{"compound": "amorphous ternary oxide containing gallium and zinc in a mole ratio of 1 to 1", "system": "O atom (bonded to 2 Ga and 1 Zn; 3.42 Å from the defect) at interstitial H (charge -1; as H on metal; nearest metals Ga at 1.5 Å, Zn at 2.8 Å, Zn at 2.9 Å, Ga at 3.1 Å and Ga at 3.2 Å)", "method": "HSE06 on r2SCAN geometries", "remark": "such values missed their lab check; a learned potential made the glass; usually not the lowest form at this charge", "electric quadrupole coupling constant C_Q of the O-17 nucleus [MHz]": 6.41}
{"compound": "amorphous ternary oxide containing indium and gallium in a mole ratio of 2 to 1", "system": "O atom (bonded to 3 In and 1 Ga; 2.57 Å from the defect) at an O vacancy (charge +2; the missing O was bonded to 2 In and 2 Ga; nearest metals In at 2.1 Å, Ga at 2.2 Å, In at 2.2 Å, Ga at 2.5 Å and Ga at 3.7 Å)", "method": "DFT (r2SCAN)", "remark": "such values missed their lab check; a learned potential made the glass", "electric quadrupole coupling constant C_Q of the O-17 nucleus [MHz]": 2.84, "η (EFG)": 0.58}